First-principles data

Zr5Ge3 (Pnma, no. 62) / DFT-r2SCAN / G: 73 GPa / Young's modulus (Y): 183 GPa
NaFeB2O5 (P-1) / DFT-r2SCAN / G: 46 GPa / Young's modulus (Y): 121 GPa